Computed values

## MgIn₂SiN₄ (space group I4̄2m)
HSE results
calculated energy band gap: 2.5 eV

## LaCuCdAs2 (space group P3m1), neutral Cd-on-Cu antisite, 45-atom cell, from the pure elements
HSE results
remark: doubtful: it includes the strain energy of another functional's geometry
ΔEf: 0.5 eV

## MoN (space group P31c)
r²SCAN results
lattice constant a: 5.738 Å
lattice parameter c: 5.635 Å

## TiW₃ (space group Fm3̄m)
GGA-PBEsol results
formation energy per atom: -0.1 eV per atom

## ScAl2 (space group P6/mmm), (11-20) surface, 6.7 Å film
LDA results
work function φ: 4.1 eV

## Cd₃Zn₃S₄Se₂ (space group C2), (100) facet, 6.0 Å film
r²SCAN+SOC results
E_vac − E_VBM: 6.1 eV

## SrAlGaS4 (space group I222)
PET-OMat-S (machine-learned potential) results
formation energy per atom: -1.3 eV per atom

## NaMnSi₂O₆ (space group C2/c), (110) facet, 12.6 Å film
HSE results
E_vac − E_VBM: 7.1 eV

## D0c Pt₃Al, Cr_Al defect, 1 in 8
r²SCAN+rVV10 results
energy of substitution: 2.1 eV

## Sn2PtS2Se4 (space group P3m1)
HSE results
calculated widest gap in the density of states around EF: 0.760 eV
calculated HOMO-LUMO gap: 0.760 eV

## Ta₆MoC₇ (space group C2/m), vanadium at the tantalum position (site 1 of 3), 1 in 18
PET-OMat-S (machine-learned potential) results
energy of substitution: 0.4 eV

## BeZn₂Te₃, (100) surface slab, about 8 Å thick ({110} on the underlying cubic axes)
PBEsol+D3 results
calculated lowest direct bandgap: 2.251 eV

## Hf₂TiN₃ (space group P2₁/m), O_N defect (next to 5 Hf and 1 Ti), 1 in 12
HSE results
remark: doubtful: it includes the strain energy of another functional's geometry
energy of substitution: -1.0 eV

## V₂CrCo (space group P4/mmm)
BEEF-vdW results
cell volume per atom: 12 Å^3/atom

## Mg₄PdBi (space group C2/c), (001) facet, 5.3 Å film
r²SCAN+SOC results
remark: doubtful: it includes the strain energy of another functional's geometry
E_surf: 0.7 J/m²

## Mg₂Cd₃ZnSe₆ (space group Cm), neutral V_Mg defect (site 2 of 2), 36-atom cell
SCAN+rVV10 results
remark: doubtful: the moment doesn't fit the electron count, so bands are partly filled on this k-mesh
M_tot per cell: 1.734 μB
maximum local spin moment: 0.206 μB

## Cd₄SeTe₃ (space group Pc), As_Te defect (site 2 of 3), 1 in 12
PET-OMat-S (machine-learned potential) results
energy of substitution: 1.1 eV

## SrPtCuGa₂ (space group Cmme), Al_Ga defect (5-fold site), 1 in 12
BEEF-vdW results
mean density of states in a window of roughly ±0.4 eV centred on EF: 0.466 states/eV per atom

## Ba₂SiO₂S₂ (space group P2₁/m), Cl_S defect (5-fold site), 1 in 8
PBEsol+D3(BJ) results
M_tot per cell: 1 μB
maximum local spin moment: 0.482 μB

## Sr2MgZn (space group R3m), (11-20) surface, 7.1 Å film
r²SCAN+SOC results
calculated energy band gap: 0.0 eV

## ZrAgCu (space group P6̄m2), Nb_Zr defect, 1 in 12
r²SCAN+SOC results
mean density of states in a window of roughly ±0.4 eV centred on EF: 0.585 states/eV per atom

## CaHgSn (space group P63mc), (10-10) surface, 8.3 Å film
r²SCAN results
mean nearest-neighbor separation: 2.968 Å
height difference between the highest and lowest nuclei in the film: 7.203 Å
shortest interatomic contact: 2.815 Å

## Pd₂Au₇ (space group P3̄1m), Ag_Au defect (next to 6 Au and 6 Pd), 1 in 21
HSE results
mean density of states in a window of roughly ±0.4 eV centred on EF: 0.259 states/eV per atom

## Zn₆S₃Se₂Te (space group C222)
DD-RSH-CAM results
calculated widest gap in the density of states around EF: 3.040 eV
calculated HOMO-LUMO gap: 3.040 eV